Simulation summary

BP (110) [F-43m] with an Au₂O₃ (010) [Fdd2] overlayer by r2SCAN+rVV10 with HSE06 band edges -> hole barrier from Au₂O₃ into BP -0.949 eV, electron barrier from BP into Au₂O₃ -0.399 eV
P-4m2 InGaP2(100) [zincblende (110)] on Pnnm CaCl2(110) by r2SCAN+rVV10 with HSE06 band edges -> hole barrier from InGaP₂ into CaCl₂ 2.86 eV, electron barrier from CaCl₂ into InGaP₂ -2.40 eV
P21/m PbTi3O7(001) on R-3c Al6Ge5(11-20) by r2SCAN+rVV10 with HSE06 band edges -> hole barrier from PbTi₃O₇ into Al₆Ge₅ -2.24 eV, electron barrier from Al₆Ge₅ into PbTi₃O₇ 0.236 eV
SnO₂ (100) [P4₂/mnm] with an Ag₂GeO₃ (011) [P2₁2₁2₁] overlayer by r2SCAN+rVV10 with HSE06 band edges -> hole barrier from Ag₂GeO₃ into SnO₂ 1.53 eV, electron barrier from SnO₂ into Ag₂GeO₃ -0.0863 eV
SrCaSi (001) [Pnma] with a CuI (10-10) [P6₃mc] overlayer by r2SCAN+rVV10 with HSE06 band edges -> hole barrier from CuI into SrCaSi -1.42 eV, electron barrier from SrCaSi into CuI 0.331 eV
Fdd2 Au2O3(110) on Fd-3m Ge(110), fit 2 by r2SCAN+rVV10 with HSE06 band edges -> hole barrier from Au₂O₃ into Ge -1.63 eV, electron barrier from Ge into Au₂O₃ 0.198 eV
Ge (100) [Fd-3m] with a LiCoO₂ (10-14) [R-3m] overlayer by r2SCAN+rVV10 with HSE06 band edges -> hole barrier from LiCoO₂ into Ge -2.30 eV, electron barrier from Ge into LiCoO₂ 1.28 eV
Si (110) [Fd-3m] with a LiO (11-20) [P6₃/mmc] overlayer by r2SCAN+rVV10 with HSE06 band edges -> hole barrier from LiO into Si -3.34 eV, electron barrier from Si into LiO -0.0957 eV